DFT results

- Ta2O5 [Cmmm, no. 65]: PBE (remark: doubtful) electron effective mass m* 0.40 m_0
- NaMg4LaAs4 [P2/m]: PBEsol electron effective mass m* 0.37 m_0
- W2Li2O7 [P-1, no. 2], +2% biaxial strain in (001), no Poisson relaxation: PBEsol electron effective mass m* 3.44 m_0
- Si8CGe7 [C2], +1.5% biaxial strain in the (001) plane, other dimensions held: LDA electron effective mass m* 0.28 m_0
- H2CdSiO4 [Pm]: PBEsol electron effective mass m* 0.34 m_0
- BaPbTi2O6 [Pmm2]: PBE (remark: doubtful) electron effective mass m* 0.85 m_0
- Sr3SiSe [P3m1, no. 156]: PBEsol electron effective mass m* 0.34 m_0
- Al3PAs2 [P3m1, no. 156]: revPBE electron effective mass m* 0.33 m_0